{"compound": "C-type Y2O3", "system": "substitutional Ge impurity at the Y site next to H in an interstitial position, net charge -1, electron spin 1/2, host Y site with 6 bonds to O averaging 2.28 Å, symmetry close to C1", "method": "PBEsol on HSE06 geometries", "remark": "this charge is never the stable one", "combined contribution of all germanium atoms to the net spin magnetisation [electrons]": 0.42, "combined contribution of all hydrogen atoms to the net spin magnetisation [electrons]": 0.13, "combined contribution of all oxygen atoms to the net spin magnetisation [electrons]": 0.31, "combined contribution of all yttrium atoms to the net spin magnetisation [electrons]": 0.14}
{"compound": "step HI* + O* → OH* + I* on Si-terminated HfSi(210) with axes ordered b < c < a", "method": "rev-vdW-DF2", "d(I–H) at the transition state for the bond being cleaved [Å]": 1.68, "H-O bond length in the transition state (forming bond) [Å]": 1.77, "ν_imag of the transition state (magnitude, slab frozen) [cm⁻¹]": 417, "q_ads(TS), net Bader charge [e]": -1.44, "ZPE(TS) − ZPE(reactant state) [eV]": -0.02}
{"compound": "amorphous SiO2 surface with 4.1 OH nm⁻²", "system": "etch step (*O)3Si(OH) + HF(g) → (*O)3SiF + H2O(g) (HF replacing OH), Si site, starting Si-O bonds (Å): 1.60, 1.63, 1.64, 1.64, cell 1.45 nm²", "method": "HSE06-D3(BJ)//r²SCAN+rVV10", "remark": "not checked against measurements; one patch of a glass that a learned potential made; one site of one small amorphous model; the surface is metastable, as it has a lower form", "E_ads of the reactant prior to reaction (more negative = stronger binding) [eV]": -0.56}
{"compound": "ZnSe", "space_group": "F-43m", "system": "Se vacancy at the Zn core of the 30° Shockley partial, Burgers vector 1/6⟨112⟩, line along ⟨110⟩, glide plane (111), core structure: glide set, unreconstructed, one defect per 16.0 Å of line", "method": "dielectric-dependent r²SCAN hybrid on r²SCAN geometries", "remark": "the same calculation in r2SCAN missed its lab check in Si", "dislocation binding energy with the Fermi level at the middle of the band gap, positive if attractive, defect charge +2 in the bulk and 0 at the dislocation core [eV]": 0.44}